First-principles data

Calculations on Hf₂ZrTiN₄ (C2/m) ([100] axis strained uniaxially by +2%) with MACE-MPA-0 (machine-learned potential) yield an atomic volume of 11.5 Å³ per atom.
With PET-MAD-S 1.6 (machine-learned potential), we obtain for ZnTiF₆ (Fm3̄m) an atomic volume of 14.6 Å³ per atom.